Calculated properties

wurtzite GaP in P63mc / GGA-PBE / energy difference ΔE with respect to the Pa3̄ phase: -154.9 meV atom⁻¹
ordered Ge₀.₂₅Si₀.₇₅C in P3m1, -1.5% biaxial strain in the (0001) plane / r²SCAN / total energy per atom referenced to zero strain: 9.431 meV atom⁻¹ / mean in-plane stress σ∥ (positive = tensile): -9.541 GPa
RbBr₂Cl in P4/mmm / LDA / theoretical bandgap energy: 1.50 eV
defect chalcopyrite ZnGa₂Se₄ in I4̄, +3% biaxial strain in the (001) plane, other dimensions held / GLLB-SC / directionally averaged hole effective mass (harmonic mean): 0.502 m_e
Au₅Cu₃Sn₈ in P2/m, +1% uniaxial strain along [001] / vdW-DF2 / volume: 26.2 Å³/atom
ordered PtS₀.₅Se₀.₅Te in P3m1 / LDA / near-Fermi-level density of states (DOS, window half-width ≈ 0.2 eV): 0.308 states/eV per atom
PbCdS₂ in P4/mmm, on the lattice of SnCdS2 / LDA (VWN) / near-Fermi-level density of states (DOS, window half-width ≈ 0.2 eV): 0.151 states/eV per atom / avg. Fermi velocity vF: 6.371 10⁵ m/s
ordered SrTi₀.₅Hf₀.₅O₃ in P4/mmm / GGA-PBE (remark: doubtful) / average Hf-site bond length (6 nearest neighbors): 2.064 Å
ordered Al₀.₅Ga₀.₅P₀.₅As₀.₅ in Cm / LAK (remark: doubtful: it includes the strain energy of another functional's geometry) / formation energy from the elements: -0.59 eV per atom
CoNiCu in Imm2 / GGA-PBE / near-Fermi-level density of states (DOS, window half-width ≈ 0.2 eV): 1.139 states/eV per atom / avg. Fermi velocity vF: 2.409 10⁵ m/s / spin polarisation near the Fermi level: -72.96 % / highest spin magnetic moment among all atomic sites: 1.674 Bohr magnetons
LaGaCuS₄ in I4mm, at 15 GPa / GGA-PBE / volume: 17.3 Å³/atom
FeCo2 in P-3m1 / r²SCAN / net magnetization: 2.07 Bohr magnetons per atom
Ba₂ScTaO₆ in Fm3̄m, on the lattice of Ba2YTaO6 / GGA-PBEsol / lowest zone-centre optic mode frequency (negative when imaginary): 78.09 cm-1 / mean clamped-ion dielectric constant: 5.020 / directionally averaged long-wavelength refractive index: 2.241 / optical anisotropy Δn (ne − no): 0.000
Ga₂PBr in R3m / PBE0@PBE / theoretical bandgap energy: 2.53 eV
ScTaO₄ in I4̄m2 / PBE0 / theoretical lowest direct band-gap energy E_dir: 5.226 eV
TiNiSi₂ in P4/mmm, +1.5% biaxial strain in the (001) plane / r²SCAN / volume: 12.8 Å³/atom